First-principles data

Formula & Symmetry & Case & Method & Result \\
\hline
Si3H & - & sheet & DFT-PBEsol & unit-cell parameter a 3.841 Å; thickness between the outermost atoms 10.07 Å \\
CuAu-I ordered InGaAs2 & P-4m2 & neutral As vacancy, 32-atom cell, from the pure elements & PET-OMat-S (machine-learned potential) & formation energy E_f 2.1 eV \\
lonsdaleite Si & - & (0001) facet, 6.3 Å film, hydrogen-capped & DFT-PBEsol & E_vac − E_VBM 4.7 eV \\
AlC₂Zr & P4/mmm, #123 & (110) facet, 11.4 Å film & MACE-MPA-0 (machine-learned potential) & surface energy 1.2 J m⁻² \\